clean α-Al<sub>2</sub>O<sub>3</sub>(0001) surface, surface Al atom (bonded to 2 O, and to 2 F of the adsorbate; 0.9 Å above the adsorbate-free surface's top heavy atom) beside the adsorbed product of the step MoF6 → MoF5* + F*, coverage 0.73 × 10¹⁴ cm⁻²
functional: r²SCAN+rVV10
remark: the product may have lower forms
distance from Al to its nearest bonded O neighbour: 1.75 Å
longest Al–O bond: 1.76 Å
length of the shortest aluminum–fluorine bond to the adsorbate: 1.67 Å
longest Al–F bond length to the adsorbate: 1.89 Å